Simulation summary

At the PET-OMat-S (machine-learned potential) level, a neutral Sn-on-Zr antisite in SnZrCl6 (R-3) (32-atom cell, from the pure elements) shows a ΔE_f of 4.57 eV. According to GGA-PBEsol, C1 Ni3 (R-3c) has a DOS near E_F (about ±0.4 eV) of 0.617 states/eV per atom.